Calculations on YMo3WCu3O12 (space group R-3) with HSE03 yield an average DOS within approximately ±0.4 eV of the Fermi level of 0.397 states/eV per atom.